DFT results

formula  theory  remark  result
Al(001) in contact with WO3(001) (monoclinic tungsten trioxide structure)  r2SCAN+rVV10 with HSE06 band edges  -  electron barrier height 0.03 eV
tetragonal AgGaSe2(110) covered by tetragonal TaRu(110)  r2SCAN+rVV10 with HSE06 band edges  this method failed a lab check: a barrier's change between two metals on one substrate  electron barrier height -0.12 eV; hole barrier height 1.51 eV
Pm-3m MgAg(110) on P21/c CaTiSiO5(100)  r2SCAN+rVV10 with HSE06 band edges  this method failed a lab check: a barrier's change between two metals on one substrate  electron barrier height 0.39 eV; hole barrier height 4.35 eV
Pt3Ga on c-BN(001)  r2SCAN with HSE06 band edges  this method failed its lab check  electron barrier height 2.22 eV; hole barrier height 3.56 eV